## Bi5Sb3 (R3m, no. 160), uniaxially strained by +0.8% along [11-20]
PBE results
volume: 35.3 Å³/atom